Compound	Symmetry	Case	Theory	Remark	Result
RhCaN	P4/mmm	C-on-N substitution (CN), sublattice concentration 1/8	DFT-PBEsol	-	substitution energy E_sub 1.91 eV
BaBi2O6	P-31m	(11-20) surface, 11.2 Å film	DFT-r2SCAN	-	surface formation energy 0.94 J m-2
Pb3SnTe4	R-3m	Sb substituting for Te (next to 3 Pb and 3 Sn), 1 in 16	DFT-HSE06	doubtful: it includes the strain energy of another functional's geometry	substitution energy E_sub 1.30 eV
ZnCaAsH(11-20) surface	R-3m	10.2 Å slab	DFT-HSE06	-	surface formation energy 0.68 J m-2
Sn3NiPd2La3(10-10) surface	P-62m	19.7 Å slab	SevenNet-0 (machine-learned potential)	-	surface formation energy 0.84 J m-2
In3NPSb	Cm	neutral In vacancy (VIn) (site 6 of 6), 36-atom cell, chemical potentials of the pure elements	DFT-PBEsol	-	defect formation energy 2.75 eV
Ni2Zr3Si4	C2/m	-	DFT-r2SCAN	-	electronic DOS in a window of about ±0.2 eV centered on the Fermi energy 0.366 states/eV per atom
Bi2AuY	P4/mmm	In-on-Bi substitution (InBi), sublattice concentration 1/16	HISS	-	electronic DOS in a window of about ±0.4 eV centered on the Fermi energy 0.370 states/eV per atom
La2Rh4AlGe3	P-4m2	-	DFT-PBEsol	-	electronic DOS in a window of about ±0.4 eV centered on the Fermi energy 0.637 states/eV per atom
Sc4Co2Au	R-3m	-	DFT-PBEsol	-	second-order elastic constant C33 147.3 GPa; second-order elastic constant C44 55.97 GPa; Hill-averaged Poisson ratio 0.335; speed of sound (longitudinal, polycrystalline) 4.798 km/s; isotropic aggregate VS 2.389 km/s; θD^el 307.5 K
InZr6C	R-3	-	DFT-PBEsol	-	electronic DOS in a window of about ±0.2 eV centered on the Fermi energy 0.990 states/eV per atom; arithmetic mean of the Voigt and Reuss shear moduli 41.90 GPa; Hill-averaged Young's modulus 111.2 GPa; second-order elastic constant C11 161.3 GPa; second-order elastic constant C12 77.09 GPa; second-order elastic constant C13 75.01 GPa
Pd2ScLu	Immm	-	optB88-vdW	-	theoretical bandgap energy 0.00 eV